DFT results

At the r2SCAN+rVV10 level, chalcopyrite CuInTe2 (001) with a chalcopyrite-type ZnSnSb2 (100) overlayer, lattice match 2 shows a min. cross-interface atomic distance of 2.51 angstrom.